{"compound": "BaH2", "space_group": "Pnma", "method": "r2SCAN's bands fitted to HSE06's (with spin-orbit coupling)", "SOC-included HSE06 gap of the input bands [eV]": 3.78}
{"compound": "Mg4ZnSe5", "space_group": "P21", "system": "temperature: 900, bands: hse06, carriers: electrons, doping: 19", "method": "r2SCAN's bands fitted to HSE06's (with spin-orbit coupling)", "SOC-included HSE06 gap of the input bands [eV]": 3.34}
{"compound": "kesterite Cu₂BeSnS₄", "system": "temperature: 600, bands: hse06, carriers: holes, doping: 19", "method": "r2SCAN's bands fitted to HSE06's (with spin-orbit coupling)", "SOC-included HSE06 gap of the input bands [eV]": 1.75}
{"compound": "Sn2SeS", "space_group": "Pmc21", "system": "temperature: 600, bands: hse06, carriers: electrons, doping: 19", "method": "r2SCAN's bands fitted to HSE06's (with spin-orbit coupling)", "SOC-included HSE06 gap of the input bands [eV]": 0.85}
{"compound": "BiZnO3", "space_group": "R3", "method": "r2SCAN's bands fitted to HSE06's (with spin-orbit coupling)", "SOC-included HSE06 gap of the input bands [eV]": 1.46}
{"compound": "Sr2La2O5", "space_group": "C2/c", "system": "temperature: 600, bands: hse06, carriers: electrons, doping: 19", "method": "r2SCAN's bands fitted to HSE06's (with spin-orbit coupling)", "SOC-included HSE06 gap of the input bands [eV]": 4.51}
{"compound": "cubic La₃Au₃Sb₄", "space_group": "I4̄3d, no. 220", "method": "r2SCAN's bands fitted to HSE06's (with spin-orbit coupling)", "SOC-included HSE06 gap of the input bands [eV]": 0.77}
{"compound": "CdBe2Se3", "space_group": "Cmc21", "system": "temperature: 600, bands: hse06, carriers: holes, doping: 19", "method": "r2SCAN's bands fitted to HSE06's (with spin-orbit coupling)", "SOC-included HSE06 gap of the input bands [eV]": 3.30}
{"compound": "rhombohedral ScNbNi₂Ge₂", "space_group": "R3m, no. 160", "method": "r2SCAN's bands fitted to HSE06's (with spin-orbit coupling)", "SOC-included HSE06 gap of the input bands [eV]": 0.81}
{"compound": "orthorhombic Bi₂Se₂S", "space_group": "Pnma, no. 62", "method": "r2SCAN's bands fitted to HSE06's (with spin-orbit coupling)", "SOC-included HSE06 gap of the input bands [eV]": 1.00}
{"compound": "cubic Mg₂Ge", "method": "r2SCAN's bands fitted to HSE06's (with spin-orbit coupling)", "SOC-included HSE06 gap of the input bands [eV]": 0.44}
{"compound": "monoclinic As₂TeSe₂", "space_group": "C2/m, no. 12", "method": "r2SCAN's bands fitted to HSE06's (with spin-orbit coupling)", "SOC-included HSE06 gap of the input bands [eV]": 0.91}
{"compound": "trigonal CaIr₂P₂", "space_group": "P3₂21, no. 154", "method": "r2SCAN's bands fitted to HSE06's (with spin-orbit coupling)", "SOC-included HSE06 gap of the input bands [eV]": 0.60}
{"compound": "orthorhombic Lu₂Se₂S", "space_group": "Immm, no. 71", "method": "r2SCAN's bands fitted to HSE06's (with spin-orbit coupling)", "SOC-included HSE06 gap of the input bands [eV]": 1.48}
{"compound": "orthorhombic TaI₂Cl₂", "space_group": "Immm, no. 71", "method": "r2SCAN's bands fitted to HSE06's (with spin-orbit coupling)", "SOC-included HSE06 gap of the input bands [eV]": 1.89}
{"compound": "monoclinic Sr₂Ti₃O₈", "space_group": "C2/m, no. 12", "method": "r2SCAN's bands fitted to HSE06's (with spin-orbit coupling)", "SOC-included HSE06 gap of the input bands [eV]": 4.47}
{"compound": "monoclinic SrAlSiN₃", "space_group": "Cc, no. 9", "system": "temperature: 600, bands: hse06, carriers: holes, doping: 19", "method": "r2SCAN's bands fitted to HSE06's (with spin-orbit coupling)", "SOC-included HSE06 gap of the input bands [eV]": 4.60}
{"compound": "tetragonal RbKTe", "space_group": "P4/nmm, no. 129", "method": "r2SCAN's bands fitted to HSE06's (with spin-orbit coupling)", "SOC-included HSE06 gap of the input bands [eV]": 2.57}
{"compound": "monoclinic ScVO₂(SO₃)₂", "space_group": "P2₁/c, no. 14", "method": "r2SCAN's bands fitted to HSE06's (with spin-orbit coupling)", "SOC-included HSE06 gap of the input bands [eV]": 3.55}
{"compound": "tetragonal Ag₂CdGeSe₄", "space_group": "I4̄, no. 82", "system": "temperature: 600, bands: hse06, carriers: electrons, doping: 19", "method": "r2SCAN's bands fitted to HSE06's (with spin-orbit coupling)", "SOC-included HSE06 gap of the input bands [eV]": 1.08}
{"compound": "triclinic LaVN₃", "space_group": "P1, no. 1", "method": "r2SCAN's bands fitted to HSE06's (with spin-orbit coupling)", "SOC-included HSE06 gap of the input bands [eV]": 1.61}
{"compound": "SrIn2N2", "space_group": "R-3m", "method": "r2SCAN's bands fitted to HSE06's (with spin-orbit coupling)", "SOC-included HSE06 gap of the input bands [eV]": 1.07}
{"compound": "chalcopyrite CuGaS2", "space_group": "I-42d", "system": "temperature: 600, bands: hse06, carriers: electrons, doping: 19", "method": "r2SCAN's bands fitted to HSE06's (with spin-orbit coupling)", "SOC-included HSE06 gap of the input bands [eV]": 2.20}
{"compound": "tetragonal AgInGeSe₄", "space_group": "I4̄, no. 82", "method": "r2SCAN's bands fitted to HSE06's (with spin-orbit coupling)", "SOC-included HSE06 gap of the input bands [eV]": 1.81}
{"compound": "K2BeSnTe4", "space_group": "I-42m", "method": "r2SCAN's bands fitted to HSE06's (with spin-orbit coupling)", "SOC-included HSE06 gap of the input bands [eV]": 1.30}
{"compound": "CsGaS₂-mC16", "method": "r2SCAN's bands fitted to HSE06's (with spin-orbit coupling)", "SOC-included HSE06 gap of the input bands [eV]": 4.42}
{"compound": "tetragonal BaU₂O₇", "space_group": "I4₁/amd, no. 141", "method": "r2SCAN's bands fitted to HSE06's (with spin-orbit coupling)", "SOC-included HSE06 gap of the input bands [eV]": 3.64}
{"compound": "Y6TeO12", "space_group": "R-3", "method": "r2SCAN's bands fitted to HSE06's (with spin-orbit coupling)", "SOC-included HSE06 gap of the input bands [eV]": 4.75}
{"compound": "Sr5Cu2O8", "space_group": "I4/mmm", "method": "r2SCAN's bands fitted to HSE06's (with spin-orbit coupling)", "SOC-included HSE06 gap of the input bands [eV]": 2.00}
{"compound": "BaIn2Sb4", "space_group": "Pnma", "system": "temperature: 900, bands: hse06, carriers: holes, doping: 19", "method": "r2SCAN's bands fitted to HSE06's (with spin-orbit coupling)", "SOC-included HSE06 gap of the input bands [eV]": 0.47}
{"compound": "tetragonal CuGa₃As₂Se₂", "space_group": "P4̄m2, no. 115", "method": "r2SCAN's bands fitted to HSE06's (with spin-orbit coupling)", "SOC-included HSE06 gap of the input bands [eV]": 0.97}
{"compound": "orthorhombic Cu₂HgSiS₄", "space_group": "Pmn2₁, no. 31", "method": "r2SCAN's bands fitted to HSE06's (with spin-orbit coupling)", "SOC-included HSE06 gap of the input bands [eV]": 1.69}